Calculated properties

With r2SCAN+D3(BJ), we obtain for a 2D slab of GaS in P$\bar{6}$m2 (1 layer thick) a ⟨d$_{NN}$⟩ of 2.327 Å, a geometric thickness (center to center of the outermost atoms) of 4.588 Å and an a of 3.575 Å. Calculations on the (110) surface plane of half-Heusler ZrCoSb (10.8 Å slab) with r2SCAN meta-GGA yield an ionization energy of 4.0 eV. With r2SCAN meta-GGA, we obtain for the (10$\bar{1}$0) surface plane of MoN in P6$_{3}$/mmc (9.8 Å slab) a work function Φ of 4.8 eV. In experiments on MoN (phase not stated), the work function is 5.33 eV (capacitor top electrode material). With r2SCAN meta-GGA, we obtain for the (11$\bar{2}$0) surface plane of GaAl$_{4}$Sb$_{5}$ in R3m (4.3 Å slab) a surface energy of 0.5 J m-2.